Calculated properties

Compound; Symmetry; Case; Functional; Remark; Shortest Ru-Ru distance (among the unstrained crystal's neighbours, at the highest stress) [Å]; Longest Ru-Ru distance (among the unstrained crystal's neighbours, at the highest stress) [Å]; Shortest Si-Si distance (among the unstrained crystal's neighbours, at the highest stress) [Å]; Longest Si-Si distance (among the unstrained crystal's neighbours, at the highest stress) [Å]; Shortest Ru-Si distance (among the unstrained crystal's neighbours, at the highest stress) [Å]; Longest Ru-Si distance (among the unstrained crystal's neighbours, at the highest stress) [Å]
ruthenium monosilicide (RuSi); Pm-3m; under [210] uniaxial tensile stress; r2SCAN; past the first instability in r2SCAN; 2.85; 3.32; 2.85; 3.32; 2.43; 2.83